{"compound": "BaCu4As3", "space_group": "P4/mmm, #123", "method": "r2SCAN", "interband ε2 (3 eV)": 5.3, "interband ε2 (5 eV)": 8.6}
{"compound": "K2USnO6", "space_group": "Fm-3m, #225", "method": "r2SCAN", "r2SCAN gap without the coupling [eV]": 2.24}
{"compound": "ZrFeIrGa", "space_group": "F-43m, #216", "method": "r2SCAN", "calculated band gap [eV]": 0.00}
{"compound": "Pu3As2O2", "space_group": "C2/m, #12", "method": "r2SCAN", "formation energy [eV/atom]": -2.35}
{"compound": "FeCo3Ir", "space_group": "C2/m, #12", "method": "r2SCAN", "sizes of spin moments (with spin-orbit coupling, Fe) [μB]": 3.01, "sizes of spin moments (with spin-orbit coupling, Co) [μB]": 2.02, "sizes of spin moments (with spin-orbit coupling, Ir) [μB]": 0.79, "net spin moment (with spin-orbit coupling) [μB per formula unit]": 9.43}
{"compound": "Ba8CuIn2", "space_group": "C2/m, #12", "method": "r2SCAN", "log moment slope with log volume": 1.32, "hydrostatic bulk modulus [GPa]": 13.4}
{"compound": "Sr2MgAl", "space_group": "Fm-3m", "method": "r2SCAN", "absorption of a small sphere in water (400 to 700 nm) [μm²/μm³]": 27, "absorption of a small sphere in water (700 to 1350 nm) [μm²/μm³]": 8.0}
{"compound": "C12H6N4O2Zn", "space_group": "Pc", "method": "r2SCAN+rVV10", "shear modulus [GPa]": 9.9, "Young's modulus [GPa]": 26.1, "Poisson ratio": 0.32, "density [g/cm³]": 1.94, "hydrostatic bulk modulus [GPa]": 19.4, "universal anisotropy index": 3.9}
{"compound": "K2H2P2O6·H2O", "space_group": "P21/c, #14", "method": "r2SCAN", "nearest neighbours (H–O) [Å]": 0.97, "nearest neighbours (P–O) [Å]": 1.50, "nearest neighbours (K–O) [Å]": 2.72}
{"compound": "Cs3MnCl5", "space_group": "I4/mcm, #140", "method": "r2SCAN+U+rVV10", "electron density of states mass [m_e]": 16, "effective density of conduction states at 300 K [per cm³]": 1.7e+21, "distance to the next conduction band of its spin [eV]": 0.00, "hole mass [m_e]": 6.2, "hole density of states mass [m_e]": 8.4, "effective density of valence states at 300 K [per cm³]": 6.1e+20}
{"compound": "AlVO4", "space_group": "P-1", "method": "r2SCAN", "electron density of states mass [m_e]": 21, "effective density of conduction states at 300 K [per cm³]": 2.4e+21, "distance to the next conduction band [eV]": 0.00, "hole mass [m_e]": 6.2, "hole density of states mass [m_e]": 7.0, "effective density of valence states at 300 K [per cm³]": 4.6e+20}
{"compound": "Fe3Al2Si3O12", "space_group": "Cc", "method": "r2SCAN+U", "electrons per atom (filled shells, O 2p)": 5.2, "band centre from the valence band top (filled shells, O 2p) [eV]": -4.44}
{"compound": "BaCaCuGe3", "space_group": "Fmmm, #69", "method": "r2SCAN", "electrons per atom (filled shells, Ba 5p)": 6.0, "band centre from the Fermi level (filled shells, Ba 5p) [eV]": -13.42, "electrons per atom (filled shells, Cu 3d)": 9.8, "band centre from the Fermi level (filled shells, Cu 3d) [eV]": -3.25, "electrons per atom (filled shells, Ge 4s)": 1.5, "band centre from the Fermi level (filled shells, Ge 4s) [eV]": -8.60}
{"compound": "La3NbSb5", "space_group": "P63/mcm", "method": "r2SCAN+rVV10", "plasma frequency [eV]": 2.75, "rms Fermi velocity [×10⁵ m/s]": 4.25, "resistivity times mean free path [×10⁻¹⁶ Ω m²]": 33.9, "lowest plasma frequency [eV]": 2.00, "highest plasma frequency [eV]": 3.84, "resistivity times mean free path along best axis [×10⁻¹⁶ Ω m²]": 20.0}
{"compound": "Li2TlF5", "space_group": "Cmcm, #63", "method": "r2SCAN", "electron mass (along a) [m_e]": 0.75, "electron mass (along c) [m_e]": 0.76, "electron mass (along b) [m_e]": 1.1}
{"compound": "Ho5CoSb2", "space_group": "Pnma, #62", "method": "r2SCAN+rVV10", "net moment without 4f moments [μB per formula unit]": 0.20, "magnetisation without 4f moments [T]": 0.012, "spin polarisation at Fermi level percent without 4f moments": 32}